Calculated properties

Ga2TaSbO8 (Cmmm)
functional: RS-DDH
calculated widest gap near the Fermi level: 3.951 eV
calculated gap between filled and empty levels: 3.951 eV